DFT results

Formula & Symmetry & System & Functional & ΔE$_{sub}$ [eV] \\
\hline
ZnCd$_5$S$_5$Te & P3m1, no. 156 & cadmium-site mercury (HgCd) (site 3 of 5), 1 in 20 & r2SCAN+D3(BJ) & 1.20 \\